gas-phase reaction CoMe(CO)4 → CoMe(CO)3 + CO; ωB97M-V//PBE0-D3(BJ) (remark: this method missed its lab check; a ground state's spin is unsure); Gibbs energy of reaction at 500 K and 1 bar: 22 kJ/mol; Gibbs energy of reaction at 700 K and 1 bar: -11 kJ/mol